Calculated properties

r2SCAN+rVV10 run on Na5AsS4Cl2 (space group Amm2) finished: distance between the nearest arsenic and sulfur atoms = 2.17 Å, distance between the nearest sodium and chlorine atoms = 2.61 Å
r2SCAN meta-GGA run on ordered Au3Ga0.5Al1.5 (space group P2_1/m) finished: distance between the nearest gold and aluminum atoms = 2.52 Å, distance between the nearest gold and gallium atoms = 2.57 Å
r2SCAN+rVV10 run on BaCuCl3 (space group P2_1/c) finished: distance between the nearest copper and chlorine atoms = 2.19 Å, distance between the nearest barium and chlorine atoms = 3.11 Å
r2SCAN meta-GGA run on PdSc3O6 (space group R-3) finished: distance between the nearest palladium and oxygen atoms = 2.00 Å, distance between the nearest scandium and oxygen atoms = 2.03 Å
r2SCAN+rVV10 run on RbSrInTe3 (space group Cmcm) finished: distance between the nearest indium and tellurium atoms = 2.75 Å, distance between the nearest strontium and tellurium atoms = 3.32 Å, distance between the nearest rubidium and tellurium atoms = 3.69 Å
r2SCAN+U run on Ac2ZnFeO6 (space group C2/m) finished: distance between the nearest iron and oxygen atoms = 1.95 Å, distance between the nearest zinc and oxygen atoms = 2.04 Å, distance between the nearest actinium and oxygen atoms = 2.59 Å
r2SCAN meta-GGA run on SrZnAl3 (space group Cmcm) finished: distance between the nearest zinc and aluminum atoms = 2.57 Å, distance between the nearest strontium and aluminum atoms = 3.28 Å
r2SCAN meta-GGA run on Ba5Ca (space group C2/m) finished: distance between the nearest barium and calcium atoms = 4.18 Å, nearest-neighbour Ba–Ba distance = 4.32 Å
r2SCAN meta-GGA run on Cs2AgPu3O12 (space group R-3m) finished: distance between the nearest plutonium and oxygen atoms = 1.82 Å, distance between the nearest silver and oxygen atoms = 2.37 Å, distance between the nearest cesium and oxygen atoms = 3.27 Å
r2SCAN+rVV10 run on Ca8As5I (space group I-4) finished: distance between the nearest calcium and arsenic atoms = 2.89 Å, distance between the nearest calcium and iodine atoms = 3.18 Å
r2SCAN meta-GGA run on BaFe2Ga9 (space group P6/mmm) finished: distance between the nearest iron and gallium atoms = 2.31 Å, distance between the nearest barium and gallium atoms = 3.47 Å
r2SCAN+U run on Cs2NaTi3F12 (space group R-3m) finished: distance between the nearest titanium and fluorine atoms = 1.89 Å, distance between the nearest sodium and fluorine atoms = 2.29 Å, distance between the nearest cesium and fluorine atoms = 3.15 Å
r2SCAN meta-GGA run on AgAs2O6 (space group C2/m) finished: distance between the nearest arsenic and oxygen atoms = 1.82 Å, distance between the nearest silver and oxygen atoms = 2.13 Å
r2SCAN+U run on Na2Ni(AsO4)(CO3) (space group P2_1/m) finished: distance between the nearest carbon and oxygen atoms = 1.24 Å, distance between the nearest arsenic and oxygen atoms = 1.68 Å, distance between the nearest nickel and oxygen atoms = 1.91 Å, distance between the nearest sodium and oxygen atoms = 2.28 Å
r2SCAN meta-GGA run on TiMn4Al3 (space group P4/mmm) finished: distance between the nearest manganese and aluminum atoms = 2.63 Å, distance between the nearest titanium and manganese atoms = 2.65 Å
r2SCAN meta-GGA run on Zr8Sn4CN3 (space group P-3m1) finished: distance between the nearest zirconium and nitrogen atoms = 2.29 Å, distance between the nearest zirconium and carbon atoms = 2.30 Å, distance between the nearest zirconium and tin atoms = 3.08 Å
r2SCAN+rVV10 run on AgGaI3Br (space group P1) finished: distance between the nearest gallium and bromine atoms = 2.36 Å, distance between the nearest gallium and iodine atoms = 2.56 Å, distance between the nearest silver and bromine atoms = 2.74 Å
r2SCAN+rVV10 run on Nd3AgSiSe7 (space group P6_3) finished: distance between the nearest silicon and selenium atoms = 2.25 Å, distance between the nearest silver and selenium atoms = 2.54 Å, distance between the nearest neodymium and selenium atoms = 2.98 Å
r2SCAN meta-GGA run on VNi7 (space group P-6m2) finished: nearest-neighbour Ni–Ni distance = 2.46 Å, distance between the nearest vanadium and nickel atoms = 2.47 Å
r2SCAN meta-GGA run on Sc4SiSe2 (space group Cmcm) finished: distance between the nearest scandium and selenium atoms = 2.60 Å, distance between the nearest scandium and silicon atoms = 2.68 Å
r2SCAN meta-GGA run on Fe2Ni3Zn (space group P4/mmm) finished: distance between the nearest iron and nickel atoms = 2.49 Å, distance between the nearest nickel and zinc atoms = 2.51 Å
r2SCAN+rVV10 run on K8OI3Br3 (space group R-3m) finished: distance between the nearest potassium and oxygen atoms = 2.64 Å, distance between the nearest potassium and bromine atoms = 3.25 Å, distance between the nearest potassium and iodine atoms = 3.43 Å
r2SCAN meta-GGA run on YScB4 (space group P6/mmm) finished: nearest-neighbour B–B distance = 1.86 Å, distance between the nearest scandium and boron atoms = 2.54 Å, distance between the nearest yttrium and boron atoms = 2.71 Å
r2SCAN meta-GGA run on Ag2PbBiF8 (space group P-1) finished: distance between the nearest silver and fluorine atoms = 2.20 Å, distance between the nearest bismuth and fluorine atoms = 2.32 Å, distance between the nearest lead and fluorine atoms = 2.49 Å